First-principles data

PBEsol+DMFT predicts that SrPdBi2O6 in R3 has a computed bandgap energy of 1.56 eV. RPA@r²SCAN predicts that CsCuF4 in P4/mmm has a heat of formation of -1.96 eV per atom. BEEF-vdW predicts that NbAg3Zn2 in P4/mmm has a heat of formation of 0.09 eV per atom. SOGGA gives Pb4SbAsBr2 in I-4m2 an elastic stiffness c44 of 5.88 GPa, a ν_VRH of 0.348, a longitudinal sound velocity v_l (polycrystalline) of 2.615 km/s, a polycrystalline shear wave velocity of 1.262 km/s and a Debye temperature from elastic constants of 134.7 K. r2SCAN gives Fe5Ge in P-3m1 (-1% biaxial strain in the (11-20) plane) a net spin moment of 2.02 μB/atom. PBEsol gives Pt2PdNiSi4 in Pm an average volume per atom of 14.1 Å^3/atom. rev-vdW-DF2 gives Nb2Re2S5Te3 in P3m1 a density of states within about 0.4 eV of the Fermi energy of 0.740 states/eV per atom. PBEsol gives B2 nickel monoaluminide in Pm-3m a density of states within about 0.2 eV of the Fermi energy of 0.409 states/eV per atom and an average Fermi velocity of 7.426 10⁵ m/s.